Computed values

Compound, Symmetry, System, Theory, Mean distance to the nearest neighbour [Å], Distance between the film's outermost nuclei [Å], Shortest distance between two atoms [Å]
ordered InP₀.₄Sb₀.₆, Immm, "(010) face, film thickness 8.7 Å", r²SCAN, 2.810, 6.031, 2.670